Computed values

Compound; Case; Functional; Remark; Core-level Mo 3d5/2 binding-energy shift (relative to Mo bonded to 4 N in gaseous Mo(NtBu)2(NMe2)2) [eV]
hydroxylated α-Al2O3(0001), with 15.3 bridging OH per nm²; "Mo atom (in a molecule with no bond to the surface; bonded to 4 N) of intact adsorbed Mo(NtBu)2(NMe2)2, coverage 0.73 per nm²"; PBEsol ΔSCF on r2SCAN+rVV10 geometries; "not checked against measurements; less sure for a transition metal in a compound"; -0.63